Within r²SCAN+rVV10, monoclinic Ga2S3 (Cc) is found to have an electrons' least distance to the next band, among the states near their edge of 0.38 eV, an electron mass in the lightest direction of 0.23 mₑ, an electron mass in the heaviest direction of 0.34 mₑ, a distance from the electrons' edge to the other spin's of 0.00 eV, an electrons' distance to the next band at their edge of 0.45 eV and a holes' least distance to the next band, among the states near their edge of 0.50 eV.